Relaxed structures from a DFT study of CHCCCHCHO adsorbed on Ir(100)

They can include metastable forms and reference structures, such as a clean host or a free molecule. Learned potentials proposed many of the starting structures, and made any amorphous part.

A slab (C5H3Ir80O), relaxed in rev-vdW-DF2 with the first 48 atoms held:
89
Lattice="10.9144 0 0 0 10.9144 0 0 0 25" pbc="T T F"
Ir 0 0 6
Ir 2.729 0 6
Ir 5.457 0 6
Ir 8.186 0 6
Ir 0 2.729 6
Ir 2.729 2.729 6
Ir 5.457 2.729 6
Ir 8.186 2.729 6
Ir 0 5.457 6
Ir 2.729 5.457 6
Ir 5.457 5.457 6
Ir 8.186 5.457 6
Ir 0 8.186 6
Ir 2.729 8.186 6
Ir 5.457 8.186 6
Ir 8.186 8.186 6
Ir 1.364 1.364 7.929
Ir 4.093 1.364 7.929
Ir 6.822 1.364 7.929
Ir 9.55 1.364 7.929
Ir 1.364 4.093 7.929
Ir 4.093 4.093 7.929
Ir 6.822 4.093 7.929
Ir 9.55 4.093 7.929
Ir 1.364 6.822 7.929
Ir 4.093 6.822 7.929
Ir 6.822 6.822 7.929
Ir 9.55 6.822 7.929
Ir 1.364 9.55 7.929
Ir 4.093 9.55 7.929
Ir 6.822 9.55 7.929
Ir 9.55 9.55 7.929
Ir 0 0 9.859
Ir 2.729 0 9.859
Ir 5.457 0 9.859
Ir 8.186 0 9.859
Ir 0 2.729 9.859
Ir 2.729 2.729 9.859
Ir 5.457 2.729 9.859
Ir 8.186 2.729 9.859
Ir 0 5.457 9.859
Ir 2.729 5.457 9.859
Ir 5.457 5.457 9.859
Ir 8.186 5.457 9.859
Ir 0 8.186 9.859
Ir 2.729 8.186 9.859
Ir 5.457 8.186 9.859
Ir 8.186 8.186 9.859
Ir 1.367 1.374 11.812
Ir 4.078 1.355 11.796
Ir 6.816 1.363 11.806
Ir 9.555 1.365 11.804
Ir 1.364 4.091 11.825
Ir 4.096 4.091 11.82
Ir 6.825 4.105 11.819
Ir 9.544 4.095 11.832
Ir 1.364 6.814 11.812
Ir 4.094 6.817 11.809
Ir 6.825 6.843 11.844
Ir 9.536 6.821 11.835
Ir 4.093 9.55 11.802
Ir 6.835 9.541 11.833
Ir 9.551 9.545 11.82
Ir 1.363 9.553 11.807
Ir -0.001 0.004 13.631
Ir 8.187 0.031 13.62
Ir 2.733 2.719 13.636
Ir 10.908 2.721 13.639
Ir 0.012 5.461 13.639
Ir 2.736 5.457 13.638
Ir 0.04 8.193 13.629
Ir 2.736 8.187 13.629
Ir 5.424 8.198 13.638
Ir 2.728 10.911 13.632
Ir 5.447 10.904 13.629
Ir 5.44 2.684 13.69
Ir 8.18 2.715 13.703
Ir 5.426 5.426 13.727
Ir 8.188 8.234 13.731
Ir 8.252 5.53 13.797
C 6.741 4.664 15.128
C 6.769 3.226 15.183
C 7.448 5.76 15.616
O 8.484 8.526 15.753
H 6.816 2.697 16.144
C 7.542 6.549 16.742
C 8.119 7.82 16.756
H 7.105 6.186 17.676
H 8.25 8.328 17.724

A slab (C5H3Ir80O), relaxed in rev-vdW-DF2 with the first 48 atoms held:
89
Lattice="10.9144 0 0 0 10.9144 0 0 0 25" pbc="T T F"
Ir 0 0 6
Ir 2.729 0 6
Ir 5.457 0 6
Ir 8.186 0 6
Ir 0 2.729 6
Ir 2.729 2.729 6
Ir 5.457 2.729 6
Ir 8.186 2.729 6
Ir 0 5.457 6
Ir 2.729 5.457 6
Ir 5.457 5.457 6
Ir 8.186 5.457 6
Ir 0 8.186 6
Ir 2.729 8.186 6
Ir 5.457 8.186 6
Ir 8.186 8.186 6
Ir 1.364 1.364 7.929
Ir 4.093 1.364 7.929
Ir 6.822 1.364 7.929
Ir 9.55 1.364 7.929
Ir 1.364 4.093 7.929
Ir 4.093 4.093 7.929
Ir 6.822 4.093 7.929
Ir 9.55 4.093 7.929
Ir 1.364 6.822 7.929
Ir 4.093 6.822 7.929
Ir 6.822 6.822 7.929
Ir 9.55 6.822 7.929
Ir 1.364 9.55 7.929
Ir 4.093 9.55 7.929
Ir 6.822 9.55 7.929
Ir 9.55 9.55 7.929
Ir 0 0 9.859
Ir 2.729 0 9.859
Ir 5.457 0 9.859
Ir 8.186 0 9.859
Ir 0 2.729 9.859
Ir 2.729 2.729 9.859
Ir 5.457 2.729 9.859
Ir 8.186 2.729 9.859
Ir 0 5.457 9.859
Ir 2.729 5.457 9.859
Ir 5.457 5.457 9.859
Ir 8.186 5.457 9.859
Ir 0 8.186 9.859
Ir 2.729 8.186 9.859
Ir 5.457 8.186 9.859
Ir 8.186 8.186 9.859
Ir 1.351 1.366 11.824
Ir 4.08 1.367 11.817
Ir 6.814 1.367 11.821
Ir 9.552 1.359 11.81
Ir 1.365 4.1 11.81
Ir 4.109 4.086 11.823
Ir 6.824 4.093 11.827
Ir 9.548 4.099 11.807
Ir 1.371 6.824 11.806
Ir 4.101 6.821 11.819
Ir 6.81 6.819 11.815
Ir 9.552 6.826 11.801
Ir 6.82 9.547 11.808
Ir 1.351 9.563 11.828
Ir 4.104 9.556 11.815
Ir 9.569 9.557 11.824
Ir 2.699 2.736 13.629
Ir 0.007 5.468 13.635
Ir 2.726 5.459 13.635
Ir 5.455 5.456 13.646
Ir 8.192 5.495 13.631
Ir 0.009 8.158 13.638
Ir 2.73 8.184 13.634
Ir 5.456 8.193 13.64
Ir 8.188 8.174 13.626
Ir 2.723 10.903 13.626
Ir 10.898 2.727 13.69
Ir 8.221 2.849 13.7
Ir 8.19 10.804 13.678
Ir 10.913 10.889 13.721
Ir 5.387 2.759 13.796
Ir 5.407 10.901 13.795
C 6.484 1.349 15.111
C 7.897 1.273 15.134
C 5.155 1.384 15.38
O 10.701 0.575 15.621
C 10.332 1.892 15.627
C 8.86 2.176 15.698
H 4.506 1.363 16.252
H 0.011 2.487 16.344
H 8.545 2.914 16.444

A slab (C5H3Ir80O), relaxed in rev-vdW-DF2 with the first 48 atoms held:
89
Lattice="10.9144 0 0 0 10.9144 0 0 0 25" pbc="T T F"
Ir 0 0 6
Ir 2.729 0 6
Ir 5.457 0 6
Ir 8.186 0 6
Ir 0 2.729 6
Ir 2.729 2.729 6
Ir 5.457 2.729 6
Ir 8.186 2.729 6
Ir 0 5.457 6
Ir 2.729 5.457 6
Ir 5.457 5.457 6
Ir 8.186 5.457 6
Ir 0 8.186 6
Ir 2.729 8.186 6
Ir 5.457 8.186 6
Ir 8.186 8.186 6
Ir 1.364 1.364 7.929
Ir 4.093 1.364 7.929
Ir 6.822 1.364 7.929
Ir 9.55 1.364 7.929
Ir 1.364 4.093 7.929
Ir 4.093 4.093 7.929
Ir 6.822 4.093 7.929
Ir 9.55 4.093 7.929
Ir 1.364 6.822 7.929
Ir 4.093 6.822 7.929
Ir 6.822 6.822 7.929
Ir 9.55 6.822 7.929
Ir 1.364 9.55 7.929
Ir 4.093 9.55 7.929
Ir 6.822 9.55 7.929
Ir 9.55 9.55 7.929
Ir 0 0 9.859
Ir 2.729 0 9.859
Ir 5.457 0 9.859
Ir 8.186 0 9.859
Ir 0 2.729 9.859
Ir 2.729 2.729 9.859
Ir 5.457 2.729 9.859
Ir 8.186 2.729 9.859
Ir 0 5.457 9.859
Ir 2.729 5.457 9.859
Ir 5.457 5.457 9.859
Ir 8.186 5.457 9.859
Ir 0 8.186 9.859
Ir 2.729 8.186 9.859
Ir 5.457 8.186 9.859
Ir 8.186 8.186 9.859
Ir 1.362 1.371 11.82
Ir 4.093 1.361 11.826
Ir 6.82 1.366 11.81
Ir 9.545 1.353 11.812
Ir 1.371 4.098 11.818
Ir 4.099 4.1 11.83
Ir 6.815 4.096 11.808
Ir 9.547 4.091 11.793
Ir 1.364 6.814 11.817
Ir 4.092 6.809 11.836
Ir 6.805 6.807 11.819
Ir 9.545 6.831 11.801
Ir 4.094 9.537 11.816
Ir 1.367 9.568 11.815
Ir 6.819 9.561 11.806
Ir 9.549 9.556 11.817
Ir 0 -0.001 13.641
Ir 8.199 2.726 13.628
Ir 10.867 2.728 13.628
Ir 8.21 5.46 13.628
Ir 10.87 5.462 13.631
Ir 2.71 8.18 13.619
Ir 5.474 8.168 13.619
Ir 8.188 8.186 13.632
Ir 10.905 8.188 13.634
Ir 8.178 10.909 13.636
Ir 2.593 2.746 13.704
Ir 5.569 2.746 13.7
Ir 5.577 5.443 13.706
Ir 2.616 5.487 13.745
Ir 2.706 10.85 13.799
Ir 5.485 10.85 13.797
C 4.149 0.966 15.095
C 4.187 2.387 15.13
O 4.149 5.483 15.311
C 4.085 10.553 15.37
C 3.161 4.673 15.73
C 3.191 3.211 15.754
H 4.098 9.896 16.236
H 2.504 2.76 16.479
H 2.5 5.15 16.467

A slab (C5H3Ir80O), relaxed in rev-vdW-DF2 with the first 48 atoms held:
89
Lattice="10.9144 0 0 0 10.9144 0 0 0 25" pbc="T T F"
Ir 0 0 6
Ir 2.729 0 6
Ir 5.457 0 6
Ir 8.186 0 6
Ir 0 2.729 6
Ir 2.729 2.729 6
Ir 5.457 2.729 6
Ir 8.186 2.729 6
Ir 0 5.457 6
Ir 2.729 5.457 6
Ir 5.457 5.457 6
Ir 8.186 5.457 6
Ir 0 8.186 6
Ir 2.729 8.186 6
Ir 5.457 8.186 6
Ir 8.186 8.186 6
Ir 1.364 1.364 7.929
Ir 4.093 1.364 7.929
Ir 6.822 1.364 7.929
Ir 9.55 1.364 7.929
Ir 1.364 4.093 7.929
Ir 4.093 4.093 7.929
Ir 6.822 4.093 7.929
Ir 9.55 4.093 7.929
Ir 1.364 6.822 7.929
Ir 4.093 6.822 7.929
Ir 6.822 6.822 7.929
Ir 9.55 6.822 7.929
Ir 1.364 9.55 7.929
Ir 4.093 9.55 7.929
Ir 6.822 9.55 7.929
Ir 9.55 9.55 7.929
Ir 0 0 9.859
Ir 2.729 0 9.859
Ir 5.457 0 9.859
Ir 8.186 0 9.859
Ir 0 2.729 9.859
Ir 2.729 2.729 9.859
Ir 5.457 2.729 9.859
Ir 8.186 2.729 9.859
Ir 0 5.457 9.859
Ir 2.729 5.457 9.859
Ir 5.457 5.457 9.859
Ir 8.186 5.457 9.859
Ir 0 8.186 9.859
Ir 2.729 8.186 9.859
Ir 5.457 8.186 9.859
Ir 8.186 8.186 9.859
Ir 1.351 1.35 11.797
Ir 4.086 1.364 11.814
Ir 6.822 1.365 11.806
Ir 9.552 1.375 11.814
Ir 1.366 4.092 11.819
Ir 4.095 4.096 11.814
Ir 6.84 4.097 11.831
Ir 1.368 6.819 11.819
Ir 4.087 6.829 11.824
Ir 6.831 6.812 11.825
Ir 9.548 6.81 11.841
Ir 1.366 9.549 11.803
Ir 9.555 9.549 11.806
Ir 4.089 9.552 11.811
Ir 6.823 9.551 11.801
Ir 9.538 4.111 11.858
Ir 5.457 0 13.631
Ir 8.183 0.005 13.628
Ir 0.01 2.717 13.638
Ir 8.177 2.697 13.645
Ir 0.044 5.458 13.647
Ir 0.007 8.192 13.637
Ir 2.722 8.199 13.641
Ir 5.464 8.219 13.628
Ir 8.192 8.233 13.628
Ir 0.001 10.911 13.633
Ir 2.72 10.903 13.63
Ir 2.71 2.701 13.691
Ir 5.433 2.707 13.708
Ir 8.197 5.448 13.75
Ir 2.721 5.457 13.748
Ir 5.518 5.495 13.708
C 4.002 3.275 15.179
C 4.058 4.741 15.16
C 5.198 5.422 15.649
O 8.194 5.786 15.798
H 4.041 2.741 16.139
C 5.963 5.614 16.77
C 7.36 5.808 16.761
H 7.841 5.955 17.743
H 5.495 5.547 17.757

A slab (C5H3Ir80O), relaxed in rev-vdW-DF2 with the first 48 atoms held:
89
Lattice="10.9144 0 0 0 10.9144 0 0 0 25" pbc="T T F"
Ir 0 0 6
Ir 2.729 0 6
Ir 5.457 0 6
Ir 8.186 0 6
Ir 0 2.729 6
Ir 2.729 2.729 6
Ir 5.457 2.729 6
Ir 8.186 2.729 6
Ir 0 5.457 6
Ir 2.729 5.457 6
Ir 5.457 5.457 6
Ir 8.186 5.457 6
Ir 0 8.186 6
Ir 2.729 8.186 6
Ir 5.457 8.186 6
Ir 8.186 8.186 6
Ir 1.364 1.364 7.929
Ir 4.093 1.364 7.929
Ir 6.822 1.364 7.929
Ir 9.55 1.364 7.929
Ir 1.364 4.093 7.929
Ir 4.093 4.093 7.929
Ir 6.822 4.093 7.929
Ir 9.55 4.093 7.929
Ir 1.364 6.822 7.929
Ir 4.093 6.822 7.929
Ir 6.822 6.822 7.929
Ir 9.55 6.822 7.929
Ir 1.364 9.55 7.929
Ir 4.093 9.55 7.929
Ir 6.822 9.55 7.929
Ir 9.55 9.55 7.929
Ir 0 0 9.859
Ir 2.729 0 9.859
Ir 5.457 0 9.859
Ir 8.186 0 9.859
Ir 0 2.729 9.859
Ir 2.729 2.729 9.859
Ir 5.457 2.729 9.859
Ir 8.186 2.729 9.859
Ir 0 5.457 9.859
Ir 2.729 5.457 9.859
Ir 5.457 5.457 9.859
Ir 8.186 5.457 9.859
Ir 0 8.186 9.859
Ir 2.729 8.186 9.859
Ir 5.457 8.186 9.859
Ir 8.186 8.186 9.859
Ir 1.37 1.361 11.81
Ir 4.091 1.366 11.813
Ir 6.816 1.377 11.83
Ir 9.545 1.357 11.81
Ir 1.375 4.087 11.806
Ir 4.098 4.086 11.811
Ir 6.822 4.1 11.802
Ir 9.566 4.065 11.792
Ir 1.352 6.84 11.828
Ir 4.083 6.826 11.799
Ir 6.818 6.833 11.832
Ir 9.562 6.819 11.8
Ir 1.334 9.532 11.842
Ir 6.831 9.544 11.826
Ir 9.537 9.534 11.846
Ir 4.082 9.558 11.797
Ir 5.443 0.002 13.637
Ir 8.178 0.028 13.645
Ir 10.91 0.023 13.639
Ir 0 2.709 13.634
Ir 2.736 2.722 13.637
Ir 0.041 5.412 13.611
Ir 2.737 5.457 13.628
Ir 2.742 8.191 13.637
Ir 5.404 8.209 13.624
Ir 2.728 10.913 13.634
Ir 5.478 2.748 13.726
Ir 8.164 2.754 13.718
Ir 5.38 5.466 13.711
Ir 8.328 5.45 13.673
Ir 0.009 8.165 13.732
Ir 8.075 8.281 13.855
C 6.781 4.981 15.123
C 6.795 3.512 15.184
C 7.682 6.03 15.422
O 10.317 7.741 15.634
C 9.054 8.178 15.78
C 7.842 7.352 15.9
H 6.827 3.016 16.165
H 8.975 9.141 16.309
H 7.054 7.78 16.531
